Calculated properties

We ran HSE06 on S on O's site next to Ta on Hf's site in monoclinic HfO2 (P21/c) (in its lowest form at each charge) (remark: its two charges lie on unlike sites or axes; not checked against measurements) and found that its (+1/0) level relative to the valence band maximum is 4.31 eV, its d(E$_{T}$ − E$_{V}$)/dp, +1/0 level is 11 meV/GPa and its d(E$_{C}$ − E$_{T}$)/dp, +1/0 level is -10 meV/GPa.
When copper substituting for cerium in ceria (CeO$_{2}$) is calculated with HSE06 (remark: less sure for a partly filled d or f shell; r2SCAN misplaces the host's 4f levels; the host's gap may be too narrow; this method missed its lab check), the (+2/+1) level relative to the valence band maximum is 1.49 eV, the (+2/+1) level's depth below the conduction band minimum is 2.14 eV, the (+1/-1) level relative to the valence band maximum is 1.60 eV and the (+1/-1) level's depth below the conduction band minimum is 2.02 eV.
When the complex formed by a sulfur substitutional and a tin substitutional in diamond cubic Si (lowest-energy structure taken separately for each charge) is calculated with r2SCAN, the (+1/0) level relative to the valence band maximum is 0.63 eV, the d(E$_{T}$ − E$_{V}$)/dp, +1/0 level is -9 meV/GPa and the d(E$_{C}$ − E$_{T}$)/dp, +1/0 level is -8 meV/GPa.
When P on Ga's site in luzonite Ga3AlAs4 (P-43m) (an ordered alloy) is calculated with HSE06 (remark: a charge may not be stable), the (0/-1) level relative to the valence band maximum is 1.57 eV and the (0/-1) level's depth below the conduction band minimum is 0.11 eV.
We ran DD-r2SCAN on palladium substituting for gallium in beta-Ga$_{2}$O$_{3}$ (C2/m, monoclinic) (Ga site with 6 O ligands, mean bond length 2.00 Å, net spin moment 1 μB when the charge is 0 and 2 μB when it is -1) and found that its (0/-1) level relative to the valence band maximum is 3.51 eV and its (0/-1) level's depth below the conduction band minimum is 2.03 eV.
When mercury substituting for aluminum in alpha-Al$_{2}$O$_{3}$ (R$\bar{3}$c, rhombohedral) (total magnetization (μB): 2 for q = +1, 1 for q = 0) is calculated with DD-r2SCAN, the (+1/0) level relative to the valence band maximum is 2.45 eV and the (+1/0) level's depth below the conduction band minimum is 7.70 eV.
When iridium substituting for zinc in zinc blende ZnSe is calculated with r2SCAN with HSE06 band edges (remark: spin-orbit coupling matters here, and is left out; less sure for a partly filled d or f shell; the host's gap may be too narrow), the (+2/+1) level relative to the valence band maximum is 0.33 eV, the (+2/+1) level's depth below the conduction band minimum is 2.09 eV, the (+1/0) level relative to the valence band maximum is 0.80 eV, the (+1/0) level's depth below the conduction band minimum is 1.62 eV, the (0/-1) level relative to the valence band maximum is 2.09 eV and the (0/-1) level's depth below the conduction band minimum is 0.33 eV.
We ran r2SCAN with HSE06 band edges on tantalum substituting for gallium in ordered Ga$_{0.75}$Al$_{0.25}$P (P$\bar{4}$3m, cubic) (ordered alloy) (remark: spin-orbit coupling matters here, and is left out; less sure for a partly filled d or f shell; a charge may not be stable) and found that its (0/-1) level relative to the valence band maximum is 2.19 eV and its (0/-1) level's depth below the conduction band minimum is 0.10 eV.